Calculated properties

* GaAl7N8 [Cm], neutral v_{Al} defect (site 6 of 7), 32-atom cell: HSE (remark: doubtful: the moment doesn't fit the electron count, so bands are partly filled on this k-mesh) theoretical widest gap near the Fermi level 2.211 eV, theoretical gap between filled and empty levels 0.000 eV, net spin moment of the cell 2 μB, largest spin moment on one atom 0.528 μB
* wurtzite aluminum nitride, neutral v_{Al} defect, 36-atom cell, Al-rich: SevenNet-0 (machine-learned potential) formation energy 9.44 eV
* Sn2SSe3 [P21/m], ultrathin sheet, 2 layers: r²SCAN+D3(BJ) hole mass (harmonic mean over directions) 0.332 m_e
* nickel monosilicide [Pmmn]: r²SCAN formation energy -0.41 eV per atom [expt.: NiSi (Pnma): formation enthalpy = -20.6 kcal/mol, or -0.447 eV/atom (298 K)]
* GeSiC [P3m1], neutral v_{Si} defect (3-fold site), 24-atom cell: GFN1-xTB (tight binding) density of states within about 0.4 eV of the Fermi level 0.171 states/eV per atom
* ZrTiTe4 [P2/m], ultrathin sheet, 1 layer: LDA work function 5.09 eV
* KNaI2 (11-20) surface [R-3m], 9.4 Å film: r²SCAN (remark: doubtful: it includes the strain energy of another functional's geometry) surface energy 0.20 J/m²
* rock salt indium nitride (001) surface [Fm-3m], 7.1 Å film: PW91 work function 4.37 eV
* CdSb-type zinc monoarsenide (010) surface, 3.7 Å film: GGA-PBE surface energy 0.38 J/m²
* InAlSb2 (11-20) surface [R3m], 9.1 Å film: PBE+D3 electron affinity 3.84 eV
* Cr2TiS4 (001) surface [C2/m], 5.3 Å film: GGA-PBEsol net magnetic moment 0.46 μB per atom
* 2H-MoS2 [P63/mmc], W substituting for Mo, under +1.5% of biaxial strain in the (0001) plane, 1 in 8: PET-OMat-S+D3(BJ) (machine-learned potential) substitution energy 0.18 eV
* CdSnSb2 (11-20) surface [R3m], 4.7 Å film: GGA-PBE surface energy 0.27 J/m²
* ruthenium dioxide [P42/mnm], P_{O} defect, 1 in 16: SevenNet-l3i5 (machine-learned potential) substitution energy 2.54 eV
* Sr2PbO4-type cadmium stannate (010) surface, 14.9 Å film: PET-OMAD-S (machine-learned potential) surface energy 0.93 J/m²
* half-Heusler TiPtGe (110) surface, 8.3 Å film: PET-OMAD-S (machine-learned potential) surface energy 2.01 J/m²
* monoclinic ZrO2 [P21/c], (010) surface, 7.8 Å film: LDA (remark: doubtful: the cell's symmetry or starting geometry may have kept it from a lower structure) surface energy 2.80 J/m² [expt.: ZrO2 (monoclinic, P21/c): mean surface energy = 1.9 J/m² (surface enthalpy, derived from calorimetric data)]
* InGa4AlN6 [P3m1], neutral In_{Ga} defect (site 2 of 4), 36-atom cell, from the pure elements: LDA (remark: doubtful: it includes the strain energy of another functional's geometry) formation energy 1.06 eV
* P-gold(I) bromide: LDA hole mass (harmonic mean over directions) 0.939 m_e
* TaNb2N3 [R32], under -1% of biaxial strain in the (0001) plane: HSE theoretical gap between filled and empty levels 0.143 eV
* tetragonal CsHF2 [I4/mcm]: GGA-PBE lattice constant a 6.265 Å, lattice constant c 7.917 Å [expt.: a = 6.14, c = 7.84 Å (α, 313 K)]
* pyrochroite H2MnO2 [P-3m1], ultrathin sheet, 3 layers: LDA (remark: not the ground state) ionization potential 1.97 eV
* lithium zinc phosphide, (110)-oriented film, about 14 Å thick: PBE+D3(BJ) theoretical band gap 1.19 eV
* zirconium nitride (10-10) surface [P63/mmc], 8.2 Å film: GGA-PBE work function 3.87 eV [expt.: ZrN (Fm-3m): work function = 3.9 eV]